DFT results

Crystal & Space group & Case & Functional & Remark & Isotropic ²⁹Si hyperfine parameter A$_{iso}$ [MHz] & Axial component b of the ²⁹Si hyperfine tensor (A∥ = a + 2b) [MHz] \\
\hline
4H-SiC & - & S$_{C}$–V$_{Si}$, 4H polytype, charge +1, spin 3/2, on the hexagonal site of Si and the quasi-cubic site of C, about Cs symmetry, nucleus: Si with 4 C at 1.84 to 1.89 Å, 1.84 Å from the atom with the most spin & r2SCAN on HSE06 geometries & a state with opposed spins is lower; the ground state is unsure; the isotropic part lacks core polarization & 11.4 & 0.23 \\
HfSiO$_{4}$ & I4$_{1}$/amd & Al$_{Si}$–V$_{O}$, charge 0, spin 1/2, about Cs symmetry, nucleus: Si with 4 O at 1.63 to 1.65 Å, 5.46 Å from the atom with the most spin & PBEsol on HSE06 geometries & the isotropic part lacks core polarization & -20.2 & -0.65 \\
beta-Si$_{3}$N$_{4}$ & P6$_{3}$/m & Ir$_{i}$, charge -2, spin 1/2, about C3h symmetry, nucleus: Si with 4 N at 1.78 to 1.86 Å and 1 Ir at 2.45 Å, 2.45 Å from the atom with the most spin, mean of 3 alike & PBEsol on HSE06 geometries & this charge is never the stable one; the isotropic part lacks core polarization & -2.32 & -3.67 \\
diamond cubic Si & Fd-3m & S on Si's site next to S on Si's site, charge +1, spin 1/2, about D3d symmetry, nucleus: Si with 4 Si at 2.35 to 2.37 Å, 3.8 Å from the atom with the most spin, mean of 12 alike & r2SCAN on HSE06 geometries & probably depends on the cell's size; sensitive to the k-mesh; the isotropic part lacks core polarization & -12.4 & -0.59 \\
hexagonal La2O3 & P-3m1 & Si on La's site next to a vacancy of O, charge 0, spin 1/2, on the O site with 4 La at a mean 2.39 Å, about Cs symmetry, nucleus: Si with 3 O at 1.71 to 1.74 Å, part of the defect, 3.96 Å from the atom with the most spin & DD-PBE0 on HSE06 geometries & this charge is never the stable one; the isotropic part lacks core polarization & -47.6 & -2.18 \\
zinc blende SiGe & - & Cr$_{Si}$, an ordered alloy, charge -1, spin 3/2, about C3v symmetry, nucleus: Si with 4 Ge at 2.37 to 2.41 Å, 3.87 Å from the atom with the most spin, mean of 3 alike & DD-PBE0 on HSE06 geometries & may be spin-contaminated; the isotropic part lacks core polarization & -4.76 & 0.26 \\
ZrSiO$_{4}$ & I4$_{1}$/amd & Al$_{Si}$–N$_{O}$, charge +3, spin 1/2, about C1 symmetry, nucleus: Si with 4 O at 1.62 to 1.64 Å, 3.04 Å from the atom with the most spin & PBEsol on HSE06 geometries & the isotropic part lacks core polarization & -0.07 & -0.46 \\
alpha-quartz SiO2 & P3221 & S on O's site next to a vacancy of O, charge +1, spin 1/2, about C1 symmetry, nucleus: Si with 2 O at 1.61 to 1.63 Å and 1 S at 2.10 Å, with the most spin & HSE06 & this charge is never the stable one; the isotropic part lacks core polarization & -1025 & -58.9 \\
sinoite (Si$_{2}$N$_{2}$O) & - & Co$_{Si}$, charge 0, spin 5/2, about C1 symmetry, nucleus: Si with 1 O at 1.62 Å and 3 N at 1.71 to 1.73 Å, 3.06 Å from the atom with the most spin & PBEsol on HSE06 geometries & the isotropic part lacks core polarization & -2.72 & -0.65 \\
C & Fd-3m & B on C's site next to Si on C's site, charge 0, spin 1/2, about C3v symmetry, nucleus: Si with 3 C at 1.73 Å and 1 B at 1.83 Å, part of the defect, 1.83 Å from the atom with the most spin & PBEsol on HSE06 geometries & the isotropic part lacks core polarization & -115 & -40.9 \\